Computed values

| crystal | symmetry | method | remark | total energy with respect to the P-1-ordered phase [meV atom⁻¹] |
|---|---|---|---|---|
| K$_4$AuI$_2$Cl | Imma | WC | doubtful: it includes the strain energy of another functional's geometry | -6.904 |